Simulation summary

the gas-phase dissociation i-C3F7I → CF3CFI + CF3, parent molecule: heptafluoro-2-iodopropane
functional: r2SCAN-D4//ωB97X-D3(BJ)
remark: not checked against measurements
bond dissociation energy at 0 K: 3.37 eV

amorphous In-Ga-Zn oxide (In:Ga:Zn = 2:1:1), O atom (neighbours Ga at 1.88 Å (which has 5 O), Zn at 2.06 Å (4 O), Zn at 2.07 Å (4 O), In at 2.21 Å (6 O); H at 2.21 Å; 2.21 Å from the defect) at interstitial H (charge 0; as H on metal; nearest metals Zn at 1.8 Å, Zn at 1.9 Å, In at 2.0 Å, Zn at 2.4 Å and Ga at 3.2 Å)
functional: HSE06 on r2SCAN geometries
remark: a learned potential made the glass; this form is never the stable one in HSE06
local s spin magnetization inside the PAW sphere: 0.006 electrons
l = 1 projected spin population in the atom's PAW augmentation sphere: 0.101 electrons

rutile GeO₂ (space group P4₂/mnm), oxygen–germanium divacancy, charge -2, atom: Ge with 6 O at 1.76 to 1.99 Å, 2.7 Å from the defect
functional: HSE06 ΔSCF on r2SCAN geometries
remark: such values missed their lab check
Ge 2p core-level shift relative to the perfect crystal: -1.44 eV

zinc-blende AlAs (space group F-43m), interstitial Cu, charge +1
functional: r2SCAN + T-matrix
remark: not checked against measurements; the defect's scattering is probably a little low; a weak resonance can come from the cell's size
phonon-scattering resonance frequency f_res: 1.7 THz

gaseous AlH3(NH3), name: amminetrihydridoaluminium
functional: ωB97M-V without VV10//ωB97X-D3(BJ)
remark: not checked against measurements
static electronic polarizability (α_xx + α_yy + α_zz)/3: 6.78 Å^3

quartz (SiO₂) (space group P3₂21), defect pair of an O vacancy and C substituting for Si, minimum-energy configuration at every charge state
functional: DFT (r2SCAN)
remark: depends on the cell's size; not checked against measurements
relaxation volume at charge -2, Fermi level at the top of the valence band: -5.5 Å^3
defect relaxation volume in charge state -2 at E_F = E_CBM: -35.3 Å^3
strain derivative of the defect formation energy, dE_f/dε, for biaxial tension in the (001) plane, q = -2, E_F at the VBM: -8 meV/%
minimum ∂E_form/∂ε over orientations, uniaxial tension along [100] with lateral relaxation, charge state -2, Fermi level at E_v: -53 meV/%
strain coefficient of the formation energy (tension positive) for uniaxial loading along [100] with free lateral relaxation, most positive over orientations, charge -2, Fermi level at E_V: 49 meV/%

adsorbed CHCHCHCHCHCH on Co(0001)
functional: optB88-vdW//rev-vdW-DF2
remark: the same calculation in rev-vdW-DF2 missed its lab check
E_f (vs. CH₄(g), H₂(g)): 5.49 eV

adsorbed In atom (In_ad) on free-standing monolayer 1T-HfS₂
functional: r2SCAN+rVV10
remark: depends on the cell's size; not checked against measurements
binding energy of the free neutral atom to the sheet (positive if bound): 2.27 eV

a-In–Ga–Zn–O with cation ratio In:Ga:Zn = 5:1:3, O atom (bonded to 2 In and 1 Zn at 1.90 to 2.14 Å), pristine, quenched model 4
functional: LAK on r2SCAN geometries
remark: such values missed their lab check; a learned potential made the glass
¹⁷O quadrupole coupling constant (C_Q): 4.03 MHz

bond-breaking step CO₂* → CO* + O* on oxygen-precovered iridium (111), 9.7 O nm⁻², A = 1.03 nm²
functional: rev-vdW-DF2
remark: the layer rearranges into a higher form than its reference, and a lower one may exist; the search may have missed a lower arrangement of the layer
stretched O-C bond length in the TS geometry (bond breaking): 1.89 Å
modulus of the imaginary harmonic frequency of the transition structure on a rigid slab: 294 cm⁻¹
net adsorbate charge at the transition state from Bader analysis: -0.64 e
zero-point energy contribution to the forward activation barrier: -0.05 eV

gas-phase dissociative electron attachment e⁻ + TaEtCl2 → TaCl2⁻ + C2H5
functional: CCSD(T)//ωB97X-D3(BJ)
remark: not checked against measurements; a ground state's spin is unsure
minimum energy thermochemically required for the reaction at 0 K: 1.20 eV

F⁻ formation via the gas-phase ion-pair process YF + e → F⁻ + Y⁺ + e
functional: CCSD(T)//ωB97X-D3(BJ)
remark: not checked against measurements; a ground state's spin is unsure
minimum energy thermochemically required for the reaction at 0 K: 9.77 eV

Pt₂Al₃ (space group P-3m1), ideal stoichiometry
functional: PBEsol + transition-state theory with r2SCAN vibrations
remark: the same calculation in r2SCAN missed its lab check on diffusion in compounds; a lower path may exist
E_a(Al, ∥ c, 300 °C) for net transport, non-tracer: 1.81 eV
log₁₀ of the c-axis Al diffusivity for net mass transport (not the tracer diffusivity) in cm²/s at 100 °C: -26.0
log₁₀ of the c-axis Al diffusivity for net mass transport (not the tracer diffusivity) in cm²/s at 300 °C: -17.4
log₁₀ of the c-axis Al diffusivity for net mass transport (not the tracer diffusivity) in cm²/s at 400 °C: -15.1

a-InGaZnO₄ (6.9 OH/nm²), Ga atom (in Cl2Ga; bonded to 2 Cl, and to 2 O of the surface) of reacted GaCl3 (split into Cl2Ga (on O) and Cl (on Zn)), adsorbed at a surface density of 0.86 × 10¹⁴ per cm²
functional: HSE06 ΔSCF on r2SCAN+rVV10 geometries
remark: its lab check passed, but had no case like this; one small patch, and a learned potential made the glass; the surface is metastable, as it has a lower form; its calibration, in a metal, may not carry over; other products may be lower
gallium 2p3/2 ionisation energy referred to the adsorbate-free surface's vacuum level after calibration against a single measured line: 1123.56 eV

4H-SiC, defect pair of a C vacancy and As substituting for Si, on the C h site and the Si h site, net spin polarization 0 μB in the +1 charge state and 1 μB in the 0 charge state
functional: hybrid DFT (HSE06)
remark: such values missed their lab check
FWHM at 0 K of the luminescence from hole capture by a centre of charge 0: 0.36 eV

the hcp Ti(0001) / C54 TiSi2(001) junction, listed from the bottom up, matched at 19:7 surface cells, strained by up to 0.9%, each crystal's close-packed rows turned from the last one's by 11°, with a the shortest axis and c the longest
functional: DFT (r2SCAN)
remark: an idealized interface
interlayer spacing between the lower Ti and the upper TiSi₂: 2.19 Å
shortest interfacial Ti–Si bond length, lower Ti to upper TiSi₂: 2.56 Å
shortest Ti-Ti distance (between the lower Ti and the upper TiSi2): 2.73 Å

native oxide of tungsten, modeled as amorphous WO₃ with 4.1 OH per nm², reaction O-H* + MoO2Br2 → O-MoOBr2(OH)*, supercell area of 1.46 nm²
functional: HSE06-D3(BJ)//r2SCAN+rVV10
remark: r2SCAN+rVV10 missed its lab check on barriers; a lower path may exist; one patch of a glass that a learned potential made
activation barrier from the adsorbed state: 0.46 eV
ΔE_TS (vs. separated reactants): -0.27 eV

amorphous Al2O3 with 7.2 OH per nm², MoOF4 adsorbed on a full inhibitor layer of acetylacetone (enol) (bound by Hacac + OH* → C5H7O2* + H2O; 3.6 per nm²), less one molecule per cell,, 1.11 nm² cell
functional: r2SCAN+rVV10
remark: one patch of a glass that a learned potential made; the slab has a lower form
closest approach of the molecule's F to any surface H atom: 1.99 Å
closest approach of the molecule's O to any surface H atom: 1.94 Å
closest approach of the molecule's Mo to any surface O atom: 2.00 Å
precursor Mo height above the top non-hydrogen atom of the undisturbed layer: -1.8 Å
net Bader charge on the adsorbed molecule: -0.32 e

gaseous TaCl(OMe)⁻, anion of: chloro(methoxo)tantalum
functional: ωB97M-V//ωB97X-D3(BJ)
remark: a ground state's spin is unsure
spin degeneracy of the electronic ground state: 3

initially bare Ge(100), with buckled dimers (p(2×2)), after adsorbing 6.3 HBr per nm², removal of one surface atom as GeBr2(g), 1.28 nm² cell
functional: RPBE//r2SCAN+rVV10
remark: not checked against measurements; a rebuilt layer, which a real surface needn't reach; an upper bound
lowest-energy removal cost among the sites examined, any ligands taken off the surface: 0.57 eV

P42/nmc Hf₀.₅Zr₀.₅O₂ containing 6.25 cation% Sc, compensating O vacancies on 1.56% and further uncompensated O vacancies on 3.12% of the O sites, fully relaxed Hf₁₅Zr₁₅Sc₂O₆₁ supercell, one special quasi-random structure
functional: r2SCAN+rVV10
average Bader charge per Sc atom: 2.12 e
average Bader charge per Hf atom: 2.73 e
average Bader charge per Zr atom: 2.54 e
average Bader charge per O atom: -1.36 e

monolayer MoS₂ with 2.9 × 10¹⁴ cm⁻² of adsorbed oxygen, reaction H2O(g) → O(surface) + H2(g), cell area 1.40 nm²
functional: RPBE//r2SCAN+rVV10
remark: not checked against measurements; this coverage is unstable against its neighbours, or a lower structure was missed
cumulative average reaction energy up to this coverage, starting from zero: 2.13 eV

the sublimation 1/2 In2(mmp)2(Me)4(s) → InC7H17O2(g), molecular crystal, space group P21/c, 2 formula units per primitive cell
functional: PBE0-D4//rev-vdW-DF2
remark: the same calculation in rev-vdW-DF2 missed its lab check on differences between like compounds
sublimation energy excluding zero-point and thermal contributions: 141.9 kJ mol⁻¹
heat of sublimation at 298 K (approximated as static energy − 2RT): 136.9 kJ mol⁻¹

amorphous In-Ga-Zn oxide (In:Ga:Zn = 3:1:1), Ga atom (bonded to 4 O; 3.34 Å from the defect) at an O vacancy holding one H (charge -1; as H on metal; the missing O was bonded to 3 In; nearest metals In at 1.8 Å, In at 1.9 Å, In at 2.1 Å, Ga at 3.5 Å and In at 3.7 Å)
functional: HSE06 on r2SCAN geometries
remark: such values missed their lab check; a learned potential made the glass; it may ionize in a larger cell; metals trap two of the electrons, and in HSE06 such forms are almost never as stable as charge +1
⁷¹Ga quadrupole coupling C_Q (eQV_zz/h): 20.7 MHz

isolated Zn adatom on one pseudomorphic Zn layer grown on Cu(111)
functional: r2SCAN+rVV10
remark: not checked against measurements; the added element's arrangement is assumed
E_d (hopping, easiest direction): 0.024 eV

stack of two identically oriented BN monolayers gliding from the Ab Bc to the Ab Ca arrangement, stacking listed bottom to top, anions in uppercase
functional: r2SCAN+rVV10
fixed lattice constant (a = a_monolayer): 2.498 Å
shift in the vacuum electrostatic potential step, Δ(V_above − V_below): -230.2 mV
switchable P_2D (half the absolute change in vertical dipole per area): 1.019 pC/m

InF₂⁺ + OH + 2e⁻ channel in electron ionization of gas-phase InF₂(OH)
functional: ωB97M-V//ωB97X-D3(BJ)
remark: not checked against measurements
minimum energy thermochemically required for the reaction at 0 K: 12.39 eV

wurtzite-type Al₀.₇₅Sc₀.₂₅N with calcium substituted on 8.33% and titanium on 8.33% of the cation sites, fully relaxed Al₂₈Sc₁₂Ti₄Ca₄N₄₈ supercell, one special quasi-random structure
functional: DFT (PBEsol)
static dielectric tensor component ε_11 = ε_22 at constant strain (3 ∥ c): 10.82
ε_∥(0) for E ∥ c at fixed strain: 15.34

Y-doped zinc-blende Al₀.₇₅Sc₀.₂₅N (12.5% of cations replaced), fully relaxed Al₃₀Sc₁₂Y₆N₄₈ supercell, one special quasi-random structure
functional: r2SCAN+rVV10
cell volume normalized per cation site: 24.25 Å^3

fluorinated monoclinic HfO2(-111), with 18.3 F per nm², etch step *HfF5 + *O + HF(g) + HF(g) → *HfF5-F + *O-H + HF(g) (HF splitting its H-F bond over HfF5 and O, with a second HF as the proton's relay), 1.31 nm² cell
functional: ωB97M-V//r2SCAN+rVV10
remark: not checked against measurements; other bonds change too; the product isn't quite the equation's; the surface is metastable, as it has a lower form
overall reaction energy, separated reactants to separated products: 0.13 eV
ΔE from separated reactants to adsorbed products, prior to desorption: -0.35 eV
E_des of the gaseous product: 0.48 eV

gas-phase reaction Ni(CO)3(N2) → Ni(CO)3 + N2
functional: a collision-limit estimate on ωB97M-V//PBE0-D3(BJ)
remark: not checked against measurements; at the collision or kT/h limit
log10 of the upper limit to the high-pressure-limit rate constant (s⁻¹) at 200 °C: 13.0
log10 of the upper limit to the high-pressure-limit rate constant (s⁻¹) at 300 °C: 13.1
log10 of the upper limit to the high-pressure-limit rate constant (s⁻¹) at 400 °C: 13.1

gas-phase dissociative ionization e⁻ + Cu(nacnac)(PH3) → Cu(nacnac)⁺ + PH3 + 2 e⁻, nacnac: N,N'-dimethyl-2,4-pentanediiminato
functional: B2GP-PLYP-D3(BJ)//ωB97X-D3(BJ)
remark: not checked against measurements; spin-contaminated
minimum energy thermochemically required for the reaction at 0 K: 8.08 eV